formula	symmetry	theory	shear modulus [GPa]	Young's modulus [GPa]
Mg8CuAg2In3	P4/mmm	DFT (r2SCAN)	22	59
HgZnSn2P4	No. 121	r2SCAN+rVV10	38	96
Ba2OS	No. 59	r2SCAN+rVV10	20	53
Ga3PTe3	Pc	DFT (r2SCAN)	29	72